HfSi (Fm-3m)
functional: DFT-PBE
remark: doubtful
Fermi velocity averaged over the Fermi surface: 4.179 10⁵ m/s

alpha-Co (P63/mmc, #194), under biaxial strain of -0.8% in the (0001) plane
functional: WC
remark: doubtful
Fermi velocity averaged over the Fermi surface: 3.579 10⁵ m/s

LiIn (Pm-3m, #221)
functional: DFT-PBE
Fermi velocity averaged over the Fermi surface: 12.16 10⁵ m/s
G_VRH: 19.13 GPa
VRH-averaged elastic modulus E: 48.18 GPa
C11: 43.10 GPa
C12: 28.54 GPa
C44: 35.67 GPa

HfN (P63/mmc, #194), under biaxial strain of +1% in the (0001) plane
functional: DFT-r2SCAN
remark: doubtful
Fermi velocity averaged over the Fermi surface: 5.042 10⁵ m/s

Ti2Au (I4/mmm), at 1.5 GPa
functional: DFT-PBE
Fermi velocity averaged over the Fermi surface: 3.602 10⁵ m/s

ZrN (P63/mmc)
functional: DFT-PBEsol
remark: doubtful
Fermi velocity averaged over the Fermi surface: 4.724 10⁵ m/s

simple cubic Sn
functional: vdW-DF-cx
Fermi velocity averaged over the Fermi surface: 13.32 10⁵ m/s

L21 Co2MnSb
functional: WC
Fermi velocity averaged over the Fermi surface: 3.706 10⁵ m/s
largest local spin magnetic moment μ_spin: 3.345 Bohr magnetons

Yb (P63/mmc)
functional: DFT-PBEsol
Fermi velocity averaged over the Fermi surface: 1.029 10⁵ m/s

NaI3 (I4/mmm)
functional: PBE+D3(BJ)
Fermi velocity averaged over the Fermi surface: 11.49 10⁵ m/s

Li3Ge (Fm-3m), on the lattice of In3Ge
functional: RPBE
Fermi velocity averaged over the Fermi surface: 5.103 10⁵ m/s

ordered Zn0.5Mg0.5 (P4/mmm, #123)
functional: WC
remark: doubtful
Fermi velocity averaged over the Fermi surface: 11.85 10⁵ m/s

CuNi (P-6m2, #187), same cell size and shape as PdNi
functional: DFT (LDA)
Fermi velocity averaged over the Fermi surface: 2.779 10⁵ m/s
largest local spin magnetic moment μ_spin: 0.136 Bohr magnetons

AuAg2Sb (P-6m2, #187)
functional: DFT-PBE
remark: doubtful
Fermi velocity averaged over the Fermi surface: 9.803 10⁵ m/s

HfZrN2 (P-6m2), +1.6% uniaxial strain along [1-100], other dimensions held
functional: DFT-PBEsol
remark: doubtful
Fermi velocity averaged over the Fermi surface: 4.708 10⁵ m/s

MgPbBi2 (P4/mmm, #123), under biaxial strain of +2.4% in the (001) plane
functional: DFT-PBEsol
remark: doubtful
Fermi velocity averaged over the Fermi surface: 8.689 10⁵ m/s
total energy per atom referenced to zero strain: 6.098 meV atom⁻¹

Hg2STe (P4/mmm)
functional: DFT-PBE
Fermi velocity averaged over the Fermi surface: 6.257 10⁵ m/s

Nb2RuPt (P4/mmm)
functional: r2SCAN+rVV10
Fermi velocity averaged over the Fermi surface: 4.548 10⁵ m/s

As (Pm-3m)
functional: DFT-PBE
Fermi velocity averaged over the Fermi surface: 16.48 10⁵ m/s

Fe3Ni (Fm-3m, #225), pressure: 9 GPa
functional: DFT-PBEsol
Fermi velocity averaged over the Fermi surface: 1.890 10⁵ m/s
spin polarisation of the electronic states near the Fermi level: -58.18 %
largest local spin magnetic moment μ_spin: 2.572 Bohr magnetons

IrAl3 (R-3m)
functional: LAK
remark: doubtful
Fermi velocity averaged over the Fermi surface: 6.859 10⁵ m/s

PtBi (Pm-3m)
functional: DFT (LDA)
remark: doubtful
Fermi velocity averaged over the Fermi surface: 9.755 10⁵ m/s

TaN (P63mc, #186)
functional: DFT-PBE
remark: doubtful
Fermi velocity averaged over the Fermi surface: 2.846 10⁵ m/s

MgAgAuSn (F-43m)
functional: DFT-r2SCAN
remark: doubtful
Fermi velocity averaged over the Fermi surface: 9.402 10⁵ m/s

IrRh2Al (P4/mmm, #123)
functional: DFT-PBE
Fermi velocity averaged over the Fermi surface: 3.730 10⁵ m/s

InLiSe (P4/mmm, #123)
functional: DFT-PBEsol
remark: doubtful
Fermi velocity averaged over the Fermi surface: 6.986 10⁵ m/s

NiAs-type NiTe, under biaxial strain of -0.5% in the (0001) plane
functional: DFT-PBE
remark: doubtful
Fermi velocity averaged over the Fermi surface: 4.912 10⁵ m/s

rocksalt SnP
functional: DFT-r2SCAN
remark: doubtful
Fermi velocity averaged over the Fermi surface: 14.18 10⁵ m/s

Nb3Sn (Pm-3m, #221), under biaxial strain of -1% in the (111) plane
functional: DFT-r2SCAN
remark: doubtful
Fermi velocity averaged over the Fermi surface: 3.081 10⁵ m/s

B2 AuMg (Pm-3m)
functional: DFT-PBEsol
remark: doubtful
Fermi velocity averaged over the Fermi surface: 13.45 10⁵ m/s

CoNiGeSi (P4mm, #99)
functional: DFT-PBEsol
Fermi velocity averaged over the Fermi surface: 3.425 10⁵ m/s

BaBi2 (P6/mmm, #191), same cell size and shape as BaSb2
functional: DFT (LDA)
remark: doubtful
Fermi velocity averaged over the Fermi surface: 5.481 10⁵ m/s